Simulation summary

compound & symmetry & case & method & remark & result \\
\hline
CdInAlSe3Te & No. 1 & +2.4% uniaxial strain along [100] & r2SCAN meta-GGA & - & strain-induced change in total energy 1.491 meV per atom; σ_uniaxial (tensile > 0) 0.701 GPa \\
SiC & No. 44 & +1.5% biaxial strain in the (001) plane & GFN1-xTB (tight binding) & - & strain-induced change in total energy 7.219 meV per atom; average of the two in-plane principal stresses (tension taken as positive) 6.272 GPa \\
Ga5PAs4 & No. 119 & +0.8% biaxial strain in the (001) plane & GFN1-xTB (tight binding) & - & strain-induced change in total energy 0.766 meV per atom; average of the two in-plane principal stresses (tension taken as positive) 0.663 GPa \\
delafossite CuGaO2 & - & +1.6% uniaxial strain along [0001], other dimensions held & r2SCAN meta-GGA & - & strain-induced change in total energy 4.341 meV per atom; σ_uniaxial (tensile > 0) 7.850 GPa \\
Li2MgZnN2 & R3m & +1.5% shear strain between [11-20] and [1-100] & r2SCAN meta-GGA & - & strain-induced change in total energy 0.635 meV per atom; tangential stress 1.374 GPa \\
Be5Pt & No. 216 & -3.6% biaxial strain in the (001) plane, other dimensions held & PET-OMat-S (machine-learned potential) & - & strain-induced change in total energy 35.19 meV per atom; average of the two in-plane principal stresses (tension taken as positive) -19.12 GPa \\
SnSi3 & No. 63 & -2.25% biaxial strain in the (100) plane & AM05 & doubtful & strain-induced change in total energy 8.291 meV per atom \\
HfSeH2 & No. 160 & -2.25% biaxial strain in the (0001) plane & r2SCAN meta-GGA & - & strain-induced change in total energy 12.02 meV per atom; average of the two in-plane principal stresses (tension taken as positive) -7.462 GPa \\
AgCuAl2Te4 & No. 82 & +3% biaxial strain in the (100) plane, other dimensions held & GGA-PBEsol & - & strain-induced change in total energy 17.27 meV per atom; average of the two in-plane principal stresses (tension taken as positive) 3.046 GPa \\
In3Al2Sb2As3 & No. 160 & -2% uniaxial strain along [1-100] & HSE06 hybrid DFT & - & strain-induced change in total energy 3.179 meV per atom; σ_uniaxial (tensile > 0) -1.697 GPa \\
Ru2IrNi2Al5 & No. 99 & +3% uniaxial strain along [100], other dimensions held & PET-OMat-S (machine-learned potential) & - & strain-induced change in total energy 9.623 meV per atom; σ_uniaxial (tensile > 0) 7.637 GPa \\
rhombohedral LaAlO3 & R-3c & +1.5% shear strain between [1-100] and [11-20] & GGA-PBEsol & - & strain-induced change in total energy 0.555 meV per atom; tangential stress 1.396 GPa \\
HgBeZn2S2Se2 & No. 3 & +4.5% shear strain between [001] and [010] & AM05 & - & strain-induced change in total energy 5.362 meV per atom; tangential stress 1.822 GPa \\
BeMgCd2Te4 & No. 111 & +0.8% biaxial strain in the (001) plane & GGA-PBEsol & - & strain-induced change in total energy 0.590 meV per atom; average of the two in-plane principal stresses (tension taken as positive) 0.385 GPa \\
LaTiTaO6 & P-31c & +0.5% biaxial strain in the (0001) plane & PET-OMAD-S (machine-learned potential) & - & strain-induced change in total energy 0.360 meV per atom; average of the two in-plane principal stresses (tension taken as positive) 0.654 GPa \\
2H-Si & - & -1.5% biaxial strain in the (10-10) plane & r2SCAN meta-GGA & - & strain-induced change in total energy 6.653 meV per atom; average of the two in-plane principal stresses (tension taken as positive) -3.610 GPa \\